DFT results

| Crystal | Symmetry | System | Theory | Remark | Result |
|---|---|---|---|---|---|
| gaseous BeO | - | name: beryllium monoxide | ωB97M-V//ωB97X-D3(BJ) | - | Be-centred 2s character of the orbital holding the additional electron in the structurally relaxed anion 68 %; O-centred 2p character of the orbital holding the additional electron in the structurally relaxed anion 6 %; proportion of the added electron's orbital lying outside the occupied shells of the free atoms at the optimized anion geometry 24 %; r_rms of the extra electron's orbital in the relaxed anion 1.9 angstrom |
| SiHCl3 adsorbed on the Si-terminated (10-11) surface of hexagonal MoSi2 | - | - | detailed balance with unit sticking on optB88-vdW//rev-vdW-DF2 | the same calculation in rev-vdW-DF2 missed its lab check on binding energies | log10(k_d/s⁻¹) for desorption at 200 °C 11.0; log10(k_d/s⁻¹) for desorption at 300 °C 11.7; log10(k_d/s⁻¹) for desorption at 400 °C 12.2 |
| Nb | Im-3m | 1/2[11-1](112) slip | PBEsol on r2SCAN geometries | not checked against measurements | unstable stacking fault energy γ_usf with relaxation only normal to the slip plane 833 mJ/m² |
| Si(111), with one H on each top Si atom | - | ordered monolayer of the alkene C8H8 (Si-H* + R-CH=CH2 → Si-CH2CH2R*, R = phenyl), 3.13 molecules per nm², 2 per cell | rev-vdW-DF2 | this kind of calculation missed its lab check; such changes were mostly too negative | change in work function after coating, taken as the vacuum-level step with band bending neglected -0.42 eV |
| cubic diamond (C) | - | Cl_C, charge -1, spin 1, about C2v symmetry, nucleus: C with 4 C at 1.53 to 1.55 Å, 2.33 Å from the atom with the most spin, mean of 4 alike | r2SCAN on HSE06 geometries | in a test radical the isotropic part was over 25% off the all-electron value | A_iso(¹³C) 19.8 MHz; ¹³C anisotropic hyperfine parameter b (A∥ = a + 2b) 1.48 MHz |
| TiO2 (rutile phase, 8-f.u. supercell, 1 Ti replaced with Zr) | - | pseudomorphic (101) film on IrO2, P-1 phase, ideal rutile frame | PBEsol | not checked against measurements; for one orientation of the dopants | lattice parameter along the a axis 4.654 angstrom; b-axis length 4.473 angstrom; unit cell parameter c 2.996 angstrom; cell volume per formula unit 31.17 Å^3; maximum angular distortion of the unit cell from 90° 1.4 ° |
| α-cristobalite SiO2(101) with 4.9 Q³ silanols/nm² | - | O atom (in C2H7HfO3Zn; bonded to H, Hf and Zn) of the adsorbed product of the step Hf-O-H* + ZnEt2 → Hf-O-ZnEt* + C2H6 (earlier: HfCl4 binds at O-H and loses Cl as HCl, then H2O replaces the grafted group's Cl with OH, releasing HCl (three times)), coverage = 0.61/nm2 | PBEsol ΔSCF on r2SCAN+rVV10 geometries | its lab check passed, but had no case like this; the product may have lower forms | O 1s BE (vs. E_vac of the adsorbate-free surface, one-point calibration to experiment) 537.90 eV; O 1s chemical shift referenced to the substrate's own O 1s line -0.04 eV |
| the gas-phase dissociative ionization e⁻ + BCl(OEt) → B(OEt)⁺ + Cl + 2 e⁻ | - | - | ωB97M-V//ωB97X-D3(BJ) | not checked against measurements | reaction threshold energy from thermochemistry at 0 K 11.88 eV |
| amorphous mixed oxide of indium, gallium and zinc in the atomic proportions 1:3:6 | - | Zn atom (bonded to 5 O; to 4 O without the defect; 2.52 Å from the defect) at interstitial H (charge -1; as a hydroxyl; nearest metals Ga at 2.3 Å, Zn at 2.4 Å, Zn at 2.5 Å, Zn at 2.6 Å and Zn at 2.6 Å) | HSE06 on r2SCAN geometries | such values missed their lab check; a learned potential made the glass; metals trap two of the electrons, and in HSE06 such forms are almost never as stable as charge +1; includes a lasting rearrangement of the glass | ⁶⁷Zn quadrupole coupling C_Q (eQV_zz/h) 13.1 MHz |
| C-type Y2O3 | - | Mo_Y, Wyckoff 8a site, 6-fold coordinated by O, mean neighbour distance 2.28 Å | DD-RSH-CAM | - | d_NN(Mo–O) at q = -1 2.19 angstrom; molybdenum displacement from the lattice site in the -1 charge state 0.11 angstrom |
| the gas-phase dissociative ionization e⁻ + C6H5Cl → C6H4Cl (SMILES Clc1[c]cccc1) + H⁺ + 2 e⁻ | - | parent molecule: chlorobenzene | ωB97M-V//ωB97X-D3(BJ) | - | reaction threshold energy from thermochemistry at 0 K 18.36 eV |
| molecular N2 trapped interstitially in an amorphous In/Ga/Zn oxide, In:Ga:Zn = 5:1:6 | - | at a site beside a void where it rests at charge 0 as an N2 molecule, with N bonded to Zn at 2.42 Å, and N bonded to Zn at 2.36 Å, Fermi level at the conduction band minimum, against N2 gas | DD-PBE0 | a learned potential made the glass; not checked against measurements; without dispersion; one site in one model; includes a lasting rearrangement of the glass | defect formation energy E^f[X^q] for q = 0 1.87 eV |
| anion dissociation (PtOBr2⁻ → PtOBr + Br⁻, gas phase) | - | - | ωB97M-V//ωB97X-D3(BJ) | not checked against measurements; a ground state's spin is unsure; spin-contaminated | D(0 K) 2.28 eV |
| subsurface O interstitial at the Si-terminated NiSi2(111) surface | - | O coverage 5.9 atoms/nm² (3 per cell), most weakly bound atom at its most stable subsurface site within 2.58 Å of the surface, the rest staying adsorbed | rev-vdW-DF2 | the layer reconstructs the surface, and other reconstructions may be lower; a whole plane shifted sideways, so it may depend on the slab's size | lowest of three vibrational eigenfrequencies with only the O atom free to move 276 cm-1; middle of three vibrational eigenfrequencies with only the O atom free to move 565 cm-1; frequency ν of the stiffest of the three localized O modes with the host held fixed 670 cm-1 |
| wurtzite GaN | P63mc | Ga_i, charge +2, spin 1/2, about C3v symmetry, nucleus: N with 4 Ga at 1.93 to 1.95 Å, 5.85 Å from the atom with the most spin, mean of 3 alike | r2SCAN on HSE06 geometries | the sign means little, as η is near 1 | ¹⁴N NQCC 0.12 MHz |
| amorphous In-Ga-Zn oxide (In:Ga:Zn = 2:1:1) | - | In atom (with a share of the trapped electrons; neighbours O at 2.15, 2.19, 2.41, 2.41 and 2.47 Å; nearest metal In at 2.86 Å; 1.87 Å from the defect) at an O vacancy (charge 0; the missing O was bonded to 3 In and 1 Ga; nearest metals In at 1.5 Å, In at 1.9 Å, Ga at 2.4 Å, In at 2.8 Å and Zn at 3.2 Å) | r2SCAN | not checked against measurements; a learned potential made the glass; includes a lasting rearrangement of the glass; with the core hole its sign may differ | In 1s XPS binding energy shift (initial-state approximation) referenced to the mean of all In sites in the defect-free film 0.61 eV; initial-state contribution to the In 1s binding energy shift, referenced to the same atom with no defect present 0.47 eV |
| amorphous In-Ga-Zn oxide (In:Ga:Zn = 4:1:1) | - | In atom (bonded to 5 O; to 6 O without the defect; 3.02 Å from the defect) at interstitial H (charge -1; as H on metal; nearest metals Zn at 1.8 Å, In at 1.8 Å, In at 2.8 Å, Ga at 2.9 Å and In at 3.0 Å) | r2SCAN | such values missed their lab check, which had only other elements; a learned potential made the glass; usually not the lowest form at this charge | C_Q(¹¹⁵In) 232 MHz; quadrupolar asymmetry parameter η_Q 0.26 |
| amorphous mixed oxide of indium, gallium and zinc in the atomic proportions 4:2:3 | - | In atom (bonded to 4 O at 2.04 to 2.10 Å), undefected host, quenched structure no. 6 | r2SCAN | such values missed their lab check, which had only other elements; a learned potential made the glass | C_Q(¹¹⁵In) 171 MHz; quadrupolar asymmetry parameter η_Q 0.40 |
| Si–Tl pair (neutral atoms, isolated) | - | state: lowest found, energy reference: free atoms | scalar-relativistic r2SCAN | not checked against measurements; lacks spin-orbit coupling, which matters here | pair interaction energy at an interatomic distance of 1 Å 136.2 eV; pair interaction energy at an interatomic distance of 1.1 Å 86.83 eV; pair interaction energy at an interatomic distance of 1.2 Å 56.26 eV; pair interaction energy at an interatomic distance of 1.3 Å 36.78 eV; pair interaction energy at an interatomic distance of 1.4 Å 24.03 eV; pair interaction energy at an interatomic distance of 1.5 Å 15.51 eV |
| wurtzite GaN with 4.17% Zn and 4.17% Hf on the cation sublattice | - | zero pressure, one Ga44Zn2Hf2N48 SQS | PBEsol | the same calculation in HSE06 missed its lab check | calculated band-gap energy (counting any defect levels) 1.8 eV |
| N vacancy near the interface of Si3N4 on the polar faces of GaN | - | 3.3 Å into GaN from interface 2, N-polarity (000-1) face of GaN touching Si3N4, 4 bonds to Ga | HSE06 | one site in one model; this method missed its lab check | isotropic Ga-69 hyperfine coupling constant of the atom with the largest spin density, charge state 0 1886.9 MHz |
| V_O near the a-HfO2/a-In3GaZn2O8 interface | - | z = 3.4 Å into a-HfO2 (z = 0 at interface 1), bonding neighbors: 3 Hf | HSE06 | one site in one model; one charge is only metastable; the defect moves or rebonds away from this site; not converged with the cell's size; a lower structure may be missing; this method missed its lab check | (+2/0) charge transition level above the a-HfO2 VBM 3.95 eV; trap depth below the conduction band of amorphous HfO2, +2/0 transition 1.60 eV |
| Si0.5Ge0.5(100)-(2×1):H with one H per dimer atom | - | O atom (in C5H9O2; bonded to H and C; donating an H bond to O) of reacted acetylacetone (enol) (turned into C5H9O2 (with H from the slab, on Si)), coverage = 0.82/nm2 | HSE06 ΔSCF on r2SCAN+rVV10 geometries | one random arrangement of the alloy; other products may be lower | O 1s BE (vs. E_vac of the adsorbate-free surface, one-point calibration to experiment) 537.32 eV |
| adsorbed SiH2Cl2 on the silicon-terminated (111) surface of CoSi2 already bearing 6.3 CH2CHCH2 per square nanometer | - | surface cell area 1.12 nm² | optB88-vdW//rev-vdW-DF2 | the same calculation in rev-vdW-DF2 missed its lab check on clean surfaces; the surface itself rearranges; the search may have missed a lower arrangement of the layer | adsorbate binding energy (negative = attractive) -0.57 eV; shift in adsorption energy vs. the clean surface (positive if weaker) -0.13 eV |